{"compound": "Ba2Rh3O8", "space_group": "C2/m", "method": "r²SCAN", "conduction-band effective mass [m0]": 7.60}
{"compound": "K2TlRhF6", "space_group": "Fm-3m", "method": "r²SCAN", "conduction-band effective mass [m0]": 1.30}